DFT results

the gas-phase dissociative ionization e⁻ + SnMe(vinyl) → Sn(vinyl) + CH3⁺ + 2 e⁻ was studied in B2GP-PLYP-D3(BJ)//ωB97X-D3(BJ) (remark: not checked against measurements), where its thermochemical threshold energy at 0 K equals 12.11 eV.

Within r2SCAN on HSE06 geometries, a defect pair of a N-on-O substitution and a Zn vacancy in indium gallium zinc oxide (InGaZnO4) [P2/m, no. 10] (Ga and Zn ordered in rows, charge -2, spin 1/2, on the O site with 2 Ga and 2 Zn at a mean 2.03 Å, about Cs symmetry, nucleus: O with 1 Zn at 2.13 Å and 3 In at 2.14 Å, 2.9 Å from the atom with the most spin) (remark: in a test radical the isotropic part was over 25% off the all-electron value) is found to have an isotropic ¹⁷O hyperfine coupling a of -6.53 MHz and an axial ¹⁷O hyperfine coupling b (A∥ = a + 2b) of -3.19 MHz.

Within DFT (PBEsol), the perovskite phase of SrHfO3 (Pnma phase, (110) film biaxially strained by +2%, pseudocubic setting with a ≤ b) (remark: the same calculation in PBEsol on the r2SCAN+rVV10 structure missed its lab check) is found to have an optical permittivity along a of 4.44, an optical permittivity along b of 4.44 and an optical permittivity along c of 4.43.

The reaction Si2H6 → SiH2(SiH3)* + H* on clean Si(100)-p(2×2) with buckled dimers (1.18 nm² periodic slab model) was studied in HSE06-D3(BJ)//r2SCAN+rVV10 (remark: r2SCAN+rVV10 missed its lab check on barriers; a lower path may exist), where its activation barrier (from the adsorbed state) equals 0.22 eV and its transition-state energy (relative to the separated reactants) equals -0.62 eV.

the second saddle point along the reaction path for Ge–O bond rupture by HF in water-solvated GeCl3-OGeH3 (cluster model for GeO2) (3 further explicit waters, etchant at 1 mol/L, associative path; at this point: Ge-O forms and H transfer) was studied in ωB97M-V/SMD//B3LYP-D4, where its Ge-O Wiberg bond order (bond to the leaving group) equals 0.67, its intrinsic atomic orbital charge on the central Ge equals 1.31 e, its intrinsic atomic orbital charge on the leaving O equals -0.87 e and its Ge-O Wiberg bond order (forming bond) equals 0.06.

A Fe-on-Ga substitution in zinc-blende gallium monophosphide [F-43m, no. 216] (growth conditions chosen to minimise the dopant's formation energy, chemical potentials of -0.09 eV (Fe) and -0.25 eV (Ga) referenced to the elements) was studied in r2SCAN with HSE06 band edges (remark: an unsure finite-size correction; not checked against measurements), where its formation energy with Fermi level at valence band top (charge -3) equals 7.22 eV.

the appearance of Ge⁺ from gas-phase GeH under electron impact (co-products: H + 2 e⁻) was studied in CCSD(T)//ωB97X-D3(BJ) (remark: not checked against measurements), where its thermochemical threshold energy at 0 K equals 10.59 eV.

The reaction O-H* + HfCl4 → O-HfCl3* + HCl at a full inhibitor layer of acetylacetone (enol) (bound by Hacac + OH* → C5H7O2* + H2O; 2.0 per nm²), less one molecule per cell, on a-TiO2 (4.1 OH/nm²) (1.46 nm² periodic slab model) was studied in optB88-vdW//r2SCAN+rVV10 (remark: not checked against measurements; one patch of a glass that a learned potential made), where its transition-state energy (relative to the separated reactants) equals -0.87 eV, its activation barrier (from the adsorbed state) equals 0.77 eV, its shift of the transition-state energy by the inhibitor (inhibited less uninhibited surface, each at its best site) equals 0.51 eV, its reaction energy (from the separated reactants to the adsorbed products) equals -1.47 eV and its reaction energy (from the separated reactants to the separated products) equals -1.03 eV.

the reaction MoO* → Mo* + O* on Mo(110) precovered with 10.7 O per nm² (1.12 nm² cell) was studied in optB88-vdW//rev-vdW-DF2 (remark: the same calculation in rev-vdW-DF2 missed its lab check on clean surfaces' barriers; the layer rearranges into a higher form than its reference, and a lower one may exist; an adsorbed state may be short-lived; the layer has a lower arrangement that the search missed; the saddle has no imaginary mode on a rigid slab), where its activation barrier from the adsorbed reactant equals 0.91 eV.

an isolated neutral F–Kr atom pair (pair energy minus the sum of the isolated-atom energies, lowest state found) was studied in scalar-relativistic r2SCAN (remark: not checked against measurements), where its interaction energy (1 Å apart) equals 48.99 eV, its interaction energy (1.1 Å apart) equals 30.09 eV, its interaction energy (1.2 Å apart) equals 18.97 eV, its interaction energy (1.3 Å apart) equals 12.21 eV, its interaction energy (1.4 Å apart) equals 7.910 eV and its interaction energy (1.5 Å apart) equals 5.061 eV.

Within CCSD(T)//ωB97X-D3(BJ), the gas-phase dissociative ionization e⁻ + AsH(OMe) → As(OMe) + H⁺ + 2 e⁻ (remark: not checked against measurements) is found to have a thermochemical threshold energy at 0 K of 16.43 eV.

tetragonal Hf0.5Zr0.5O2 in P42/nmc with Al at 12.5% and Ce at 6.25% of the cation sites and O vacancies at 3.12% of the O sites for charge neutrality (zero stress, one Hf13Zr13Al4Ce2O62 special quasirandom structure (SQS)) was studied in r2SCAN+rVV10 (remark: not checked against measurements; the tetragonal cell is distorted, and is tetragonal only on average), where its shortest edge of the pseudocubic cell equals 5.069 Å, its middle edge of the pseudocubic cell equals 5.075 Å and its longest edge of the pseudocubic cell equals 5.202 Å.